Calculated properties

When C4H4O2 (space group P21, #4) is calculated with HSE06+BSE, the binding energy of the lowest direct exciton is 2.821 eV and the energy of the lowest bright exciton is 3.671 eV.